First-principles data

Compound	Space group	System	Method	Remark	Result
ordered W0.5Mo0.5N	C2/m, #12	+2.4% axial strain in the [010] direction	GGA-PBEsol	-	average DOS within approximately ±0.4 eV of the Fermi level 0.448 states/eV per atom; strain-induced change in total energy 8.852 meV/atom; axial stress under uniaxial loading (tensile positive) 11.90 GPa
Fe1 Mn1 Pt2	Pmmm, #47	-	r²SCAN	-	average DOS within approximately ±0.4 eV of the Fermi level 0.436 states/eV per atom; maximum spin magnetic moment on a single atom 3.846 μ_B
C3 Ge4 Pb7	R3m, #160	-	vdW-DF-C09	-	average DOS within approximately ±0.4 eV of the Fermi level 0.232 states/eV per atom
Hf3 N6 Ti2 Zr1	Pm, #6	+1.5% biaxial (001) strain at constant perpendicular cell length	RPBE	-	average DOS within approximately ±0.4 eV of the Fermi level 0.381 states/eV per atom
ZrMo3Fe3Ge6	Cmm2	-	rSCAN	not the ground state	average DOS within approximately ±0.4 eV of the Fermi level 0.486 states/eV per atom; spin polarization near EF -18.80 %; maximum spin magnetic moment on a single atom 2.650 μ_B
hexagonal copper monosulfide	-	+2.4% axial strain in the [0001] direction	r2SCAN+D3(BJ)	-	average DOS within approximately ±0.4 eV of the Fermi level 0.283 states/eV per atom; strain-induced change in total energy 4.835 meV/atom; axial stress under uniaxial loading (tensile positive) 3.971 GPa
Ge1 Ir2 Ni6 Si7	Pm, #6	+1% biaxial (001) strain at constant perpendicular cell length	r²SCAN	-	average DOS within approximately ±0.4 eV of the Fermi level 0.258 states/eV per atom; strain-induced change in total energy 3.415 meV/atom; mean biaxial stress (tension positive) 4.200 GPa
Ta2Si2CGe3	Cmm2	on the lattice of Pb2Si2CGe3	LDA	-	average DOS within approximately ±0.4 eV of the Fermi level 0.558 states/eV per atom
Mn6FeNi7	P4/mmm	-1.5% biaxial strain in the (001) plane	GGA-PBE	-	average DOS within approximately ±0.4 eV of the Fermi level 0.852 states/eV per atom; spin polarization near EF -52.25 %; maximum spin magnetic moment on a single atom 3.530 μ_B; mean biaxial stress (tension positive) 0.353 GPa
Hf1 N7 Ti6	I4/mmm, #139	+2% biaxial (001) strain at constant perpendicular cell length	GGA-PBEsol	-	average DOS within approximately ±0.4 eV of the Fermi level 0.425 states/eV per atom; strain-induced change in total energy 16.74 meV/atom; mean biaxial stress (tension positive) 13.20 GPa
Ag1 Co2 Pd1	P2/m, #10	without spin polarization	rSCAN	-	average DOS within approximately ±0.4 eV of the Fermi level 2.022 states/eV per atom
Cu2SbBr	P3m1	-	LDA	-	average DOS within approximately ±0.4 eV of the Fermi level 0.394 states/eV per atom
Ge2 Nb1 Si6 W3	Cm, #8	-	GGA-PBE	-	average DOS within approximately ±0.4 eV of the Fermi level 0.244 states/eV per atom
O9 S1 Te2	Cmmm, #65	pressure: 8 GPa	r²SCAN	-	average DOS within approximately ±0.4 eV of the Fermi level 0.127 states/eV per atom
β-silver(I) telluride	P2_1/c, #14	sheared by +4.5% between the [010] and [100] axes	GGA-PBEsol	doubtful	average DOS within approximately ±0.4 eV of the Fermi level 0.090 states/eV per atom
As2 Cl2 Fe1 Nb1	P-6m2, #187	FM spin arrangement	PBE+D3(BJ)	-	average DOS within approximately ±0.4 eV of the Fermi level 0.541 states/eV per atom; spin polarization near EF 8.33 %; maximum spin magnetic moment on a single atom 0.316 μ_B
B2 Si1 W5	I4/mcm, #140	-	GGA-PBE	-	average DOS within approximately ±0.4 eV of the Fermi level 0.521 states/eV per atom
B6 Mo5	Cmmm, #65	-	GGA-PBE	-	average DOS within approximately ±0.4 eV of the Fermi level 0.393 states/eV per atom
B4 Nb2 Sc1 V1	Pm, #6	-	vdW-DF-cx	-	average DOS within approximately ±0.4 eV of the Fermi level 0.458 states/eV per atom
TaReS4	P-3m1	at 6 GPa	WC	-	average DOS within approximately ±0.4 eV of the Fermi level 0.699 states/eV per atom
NbWS2Se2	Pm	+1.5% uniaxial strain along [010]	LDA	-	average DOS within approximately ±0.4 eV of the Fermi level 0.381 states/eV per atom
Al10 Nb1 W1	R-3, #148	-1% axial strain in the [0001] direction	GGA-PBEsol	-	average DOS within approximately ±0.4 eV of the Fermi level 0.211 states/eV per atom; strain-induced change in total energy 1.248 meV/atom; axial stress under uniaxial loading (tensile positive) -2.569 GPa
Hf3 Mo1 N6 Ti2	Pm, #6	-	GGA-PBEsol	-	average DOS within approximately ±0.4 eV of the Fermi level 0.370 states/eV per atom
ordered Ba0.5Sr0.5Au5	P6/mmm, #191	-0.8% axial strain in the [0001] direction	PBEsol+D3(BJ)	-	average DOS within approximately ±0.4 eV of the Fermi level 0.380 states/eV per atom